{"formula": "GaCu2Y5", "sg": "#140", "xc": "r2SCAN", "formation energy per atom [eV per atom]": -0.29}
{"formula": "Ga3AuLa", "sg": "#63", "xc": "r2SCAN", "formation energy per atom [eV per atom]": -0.72}